Simulation summary

r2SCAN meta-GGA predicts that Sc3ZrO6 (P2_1/m) has an a of 8.510 Å, a lattice parameter b of 3.115 Å and a c of 8.733 Å.

r2SCAN+D3(BJ) gives a sheet of InSiTe3 (P-31m) (1 layer) a CBM effective mass of 0.35 m₀.

DFT (PBEsol) predicts that the (010) surface plane of scandium sesquitelluride (C2/m) (12.2 Å film) has an E_vac − E_VBM of 4.86 eV.

PET-OMat-S (machine-learned potential) gives neutral Ge_S (site 4 of 4) in KLaGeS4 (P2_1) (28-atom cell, from the pure elements) an energy of formation of 3.54 eV.

HSE06 hybrid DFT gives Mg2Ge2PSb2As (C2) a heat of formation of -0.22 eV atom⁻¹.

PET-OMAD-S (machine-learned potential) predicts that the (10-10) surface of YAuIn (P-62m) (6.6 Å film) has a surface formation energy of 1.27 J m-2.

SevenNet-l3i5 (machine-learned potential) gives neutral Pt_Rh in CdPtRh2O6 (Cmmm) (30-atom cell, from the pure elements) an energy of formation of 0.43 eV.

r2SCAN meta-GGA gives Ge_Ga (site 3 of 4) in Ga2AsSb (Pmn2_1) (1 in 16) an a of 4.184 Å, a lattice parameter b of 16.78 Å, a c of 5.912 Å, a mean dopant–neighbour distance over the 4 closest atoms of 2.592 Å and a ΔV/V (per-atom volumes) of 1.062 %.

r2SCAN meta-GGA gives the (010) surface plane of Sn5Se5S (C2/m) (8.7 Å film) a workfunction of 4.77 eV.

DFT-LDA gives Ir_Ti in orthorhombic perovskite barium metatitanate (1 in 6) (remark: doubtful: it includes the strain energy of another functional's geometry) a substitution energy of 7.34 eV.

HSE12 gives the (110) surface plane of MoNiAu2 (P4mm) (3.9 Å film) a density of states within about 0.2 eV of the Fermi energy of 0.171 states/eV per atom.

HSE06 hybrid DFT predicts that the (100) surface plane of FrAsSe3 (P2_1) (4.9 Å film) has a calculated band gap of 1.29 eV.

MACE-MPA-0 (machine-learned potential) gives Ga12Te5SeS4 (P2/m) a volume per atom of 23.1 Å³ per atom.

DFT-LDA gives the (001) surface plane of Rb4KI5 (I4/mmm) (18.1 Å film) an E_vac − E_VBM of 5.84 eV.

MACE-MPA-0 (machine-learned potential) gives Ni_Mo in molybdenum diphosphide (Cmc2_1) (1 in 12) a substitution energy of 1.90 eV.

r2SCAN+D3(BJ) predicts that a sheet of W2Mo3S2Se8 (Cm) (1 layer) has a mean distance to the closest neighbouring atom of 2.476 Å, a thickness excluding van der Waals radii of 3.528 Å, an a of 3.276 Å and a lattice parameter b of 28.33 Å.